Calculated properties

Calculations on LaAgTa2O7 [I-4m2] (-3% uniaxial strain along [110]) with optB88-vdW yield a hole mass (harmonic mean over directions) of 3.260 m_e.

Calculations on tetragonal SrSnBi₂ [I4/mmm] with BLYP (remark: doubtful: it relaxed to a cell whose proportions differ from the given one's by over 8%) yield a formation energy of -0.4 eV/atom.